DFT results

r2SCAN predicts that K$_3$NaCu$_2$H$_6$ (P$\bar{3}$m1) has an electron mass (in the ab plane) of 0.91 m_e and an electron mass (along c) of 1.2 m_e.

r2SCAN+U+rVV10 gives RbCuMn$_2$Cl$_8$ (P$\bar{3}$) an electron mass (in the ab plane) of 2.1 m_e and an electron mass (along c) of 1.2 m_e.

r2SCAN+rVV10 predicts that Cs2AuHCl6 (I4/mmm) has an electron mass (in the ab plane) of 1.2 m_e.

r2SCAN+rVV10 predicts that K2Sb4S7 (C2/c) has an electron mass (along a) of 0.35 m_e, an electron mass (along b) of 0.80 m_e and an electron mass (normal to the ab plane) of 17 m_e.

r2SCAN predicts that K$_4$CdZnGe$_2$ (C2/m) has an electron mass (at 6° from the normal to the ab plane) of 0.37 m_e, an electron mass (along b) of 0.70 m_e and an electron mass (at 6° from a) of 1.5 m_e.

r2SCAN gives CaAgZnF6 (P42nm) an electron mass (in the ab plane) of 13 m_e and an electron mass (along c) of 31 m_e.

r2SCAN gives BaCd2F6 (P-31m) an electron mass (in the ab plane) of 0.55 m_e and an electron mass (along c) of 0.64 m_e.

r2SCAN predicts that MgAs$_4$ (P4$_1$2$_1$2) has an electron mass (in the ab plane) of 1.4 m_e and an electron mass (along c) of 1.3 m_e.

r2SCAN gives Pb2O3 (Pmn21) an electron mass (along b) of 0.17 m_e, an electron mass (along a) of 0.31 m_e and an electron mass (along c) of 0.46 m_e.

r2SCAN predicts that Ho5Tc2O12 (C2/m) has an electron mass (along b) of 14 m_e, an electron mass (at 6° from a) of 20 m_e and an electron mass (at 6° from the normal to the ab plane) of 32 m_e.

r2SCAN+rVV10 gives Li$_2$PaSnCl$_8$ (P$\bar{1}$) an electron mass (at 12° from [11−1]) of 26 m_e and an electron mass (at 20° from [101]) of 34 m_e.

r2SCAN predicts that PuTh3Sr3N8 (No. 166) has an electron mass (in the ab plane) of 4.5 m_e and an electron mass (along c) of 26 m_e.

r2SCAN gives orthorhombic lithium ditellurite an electron mass (along b) of 1.7 m_e, an electron mass (along c) of 2.0 m_e and an electron mass (along a) of 12 m_e.

r2SCAN gives Tl$_2$VSe$_2$F (P2$_1$/m) an electron mass (at 25° from the normal to the bc plane) of 2.6 m_e, an electron mass (along b) of 3.5 m_e and an electron mass (at 2° from [10−1]) of 4.6 m_e.

r2SCAN+rVV10 predicts that HNO$_3$ (P2$_1$/c) has an electron mass (along b) of 2.6 m_e and an electron mass (along c) of 3.9 m_e.

r2SCAN predicts that Mg$_3$Zr$_2$TiN$_6$ (C2/m) has an electron mass (along b) of 0.35 m_e, an electron mass (at 5° from c) of 0.41 m_e and an electron mass (at 5° from the normal to the bc plane) of 0.90 m_e.